DFT results

| crystal | space group | theory | remark | energy of formation [eV per atom] |
|---|---|---|---|---|
| SnSi2CGe2 | P3m1 | DFT (PBE) | doubtful: it includes the strain energy of another functional's geometry | 0.30 |
| CdAl2 | Immm, no. 71 | MACE-MPA-0 (machine-learned potential) | doubtful: it relaxed to a cell whose proportions differ from the given one's by over 8% | 0.15 |